Simulation summary

Within HSEsol, tetragonal Ta$_{2}$CrIr (P4/mmm) (at 4 GPa) is found to have a volume of 14.7 Å³/atom.
Within OFR2, rhombohedral Hf$_{2}$V$_{3}$Rh (R$\bar{3}$m) is found to have a volume of 15.9 Å³/atom.
trigonal Mg$_{2}$SrO$_{3}$ (P$\bar{3}$m1) was studied in GGA-PBEsol, where its mean electron effective mass equals 0.70 m_e.
cubic TaAl (P2$_{1}$3) (on the lattice of TaSn) was studied in HSE, where its density of states within about 0.2 eV of the Fermi level equals 0.675 states/eV per atom.
orthorhombic RbAu$_{2}$PS$_{4}$ (I222) was studied in MACE-MPA-0 (machine-learned potential) (remark: without LO-TO splitting), where its highest zone-center phonon frequency equals 471 cm-1.
1T-silicon ditelluride (P$\bar{3}$m1) was studied in rVV10 (remark: doubtful), where its density of states within about 0.2 eV of the Fermi level equals 0.525 states/eV per atom.
Within HSEsol, orthorhombic TiPt$_{2}$ (Immm) is found to have a theoretical band gap of 0.00 eV.
Within r2SCAN+rVV10, MnFeNi10 (C2/m) is found to have a volume of 10.7 Å³/atom.
trigonal KLiZnO$_{2}$ (P3m1) was studied in PBEsol+D3, where its volume equals 12.2 Å³/atom.
Within GGA-PBEsol, monoclinic MgCu$_{2}$SnSeTe$_{3}$ (Cm) is found to have a volume of 27.8 Å³/atom.
tetragonal ordered Ti$_{0.5}$Zr$_{0.5}$SnSb (P4mm) was studied in r²SCAN, where its volume equals 23.0 Å³/atom.
rhombohedral ordered In$_{0.75}$Al$_{0.25}$As (R3m) (+0.8% uniaxial strain along [11-20]) was studied in r²SCAN (remark: without LO-TO splitting), where its highest zone-center phonon frequency equals 357 cm-1.
Within GGA-PBEsol, Hg6S5Se (Pmm2) (remark: without LO-TO splitting) is found to have a highest zone-center phonon frequency of 275 cm-1.
Within WC, hexagonal HfSiC$_{2}$ (P6$_{3}$mc) (at 2.5 GPa) is found to have a theoretical band gap of 0.98 eV.
tetragonal TiRh$_{4}$Zn$_{2}$Mg (P4/mmm) was studied in PET-OMat-S (machine-learned potential), where its volume equals 14.3 Å³/atom.
Within GGA-PBEsol, orthorhombic HfPb$_{2}$ (Cmcm) is found to have an elastic Debye temperature of 170.0 K.